Computed values

Calculations on a Cl atom (in Cl4Si2; bonded to Si; one of 4 alike) of the adsorbed product of the step O-H* + O-Si(SiCl3)Cl2* → (O)2Si(SiCl3)Cl* + HCl (earlier: Si2Cl6 binds at O-H and loses Cl as HCl; SiCl3 = trichlorosilyl) on SiO2 (amorphous, 4.1 surface OH per nm²) (coverage 0.69 per nm²) with PBEsol ΔSCF on r2SCAN+rVV10 geometries (remark: not checked against measurements; one small patch, and a learned potential made the glass; the surface is metastable, as it has a lower form; the product may have lower forms) yield a core-level Cl 2p3/2 binding-energy shift (relative to Cl bonded to Si in gaseous Si2Cl6) of -0.75 eV. With r2SCAN ΔSCF on r2SCAN+rVV10 geometries, we obtain for a Cl atom (bonded to 3 Ru of the surface) of the adsorbed product of the step TaCl5 → TaCl4* + Cl* on clean (0001) surface of ruthenium (coverage 0.99 per nm²) (remark: not checked against measurements; the product may have lower forms) a core-level Cl 2p3/2 binding-energy shift (relative to Cl bonded to Ta in gaseous TaCl5, the mean over its unlike such atoms, after adding the adsorbate-free surface's work function) of -2.08 eV, an initial-state part of the Cl 2p3/2 shift (relative to Cl bonded to Ta in gaseous TaCl5, the mean over its unlike such atoms, after adding the adsorbate-free surface's work function) of 0.64 eV and a final-state (screening) part of the Cl 2p3/2 shift (relative to Cl bonded to Ta in gaseous TaCl5, the mean over its unlike such atoms, after adding the adsorbate-free surface's work function) of -2.72 eV.